First-principles data

According to PBEsol, a neutral Rb vacancy in Rb2Cd2OSe2 (space group C2/m) (28-atom cell, from the pure elements) has an E_form of 3.24 eV.
At the HSE06 level, a (100)-oriented surface of RhPt8Pd2 (space group No. 12) (6.8 Å slab) shows a workfunction of 5.05 eV.
According to N12, a neutral Pt vacancy (next to 6 Pt and 6 Rh) in Rh3Pt5 (space group I4/mmm) (32-atom cell) has a DOS within ~0.4 eV of E_F of 1.612 states/eV per atom.
According to LDA, neutral scandium on the antimony site (ScSb) in Sc10Sb3As3 (space group No. 189) (32-atom supercell) has a DOS within ~0.4 eV of E_F of 0.964 states/eV per atom.
At the PBEsol level, a neutral tantalum-site vacancy (VTa) in TaNi3 (space group No. 194) (Ni-rich limit, 24-atom supercell) shows an E_form of 1.34 eV.
According to PBEsol, a neutral argon interstitial defect (Ar_i) in Sc6BiO12 (space group No. 148) (38-atom supercell, elemental reference states) (remark: doubtful: a reported test of magnetic order or of stability may not show what is said of it) has an E_form of 3.08 eV.
At the HSE06 level, a (110)-oriented surface of BeCdSe2 (space group No. 122) (6.0 Å slab) shows a mean distance to the closest neighbouring atom of 2.275 angstrom, a slab thickness between the outermost nuclei of 4.713 angstrom and a shortest interatomic distance of 2.134 angstrom.
According to r2SCAN, Sc substituting for Ta in Ba2LaTaO6 (space group R-3) (1 in 4) has a substitutional energy of 4.74 eV.